Simulation summary

KTlCl2 (space group P4/mmm, #123) | PBEsol+D3(BJ) | calculated largest spacing between adjacent energy levels near the Fermi level: 1.980 eV | calculated energy of the lowest unoccupied state relative to the highest occupied state: 1.980 eV
MgPt5Pd2 (space group C2/m, #12), Ni_Pd, 1/8 substitution | DFT-PBEsol | density of states N(E) averaged over approximately EF ± 0.4 eV: 1.021 states/eV per atom
lanthanum orthoferrite(11-20) surface (space group R-3c, #167), film 8.2 angstroms in thickness | hybrid DFT (HSE06) (remark: doubtful) | CBM depth below vacuum: 3.7 eV
Li7AuN2 (space group Cmmm, #65), O_N, 1/12 substitution | hybrid DFT (HSE06) | energy of substitution: -4.3 eV